DFT results

When Al<sub>2</sub>GaInO<sub>6</sub> in Cm (uniaxial strain ∥ [001]: +1%) is calculated with LDA, the direction-averaged hole mass m<sub>h</sub> (harmonic mean) is 1.087 mₑ, the strain-induced change in total energy is 0.300 meV/atom and the uniaxial stress (+ tensile, − compressive) is 1.151 GPa.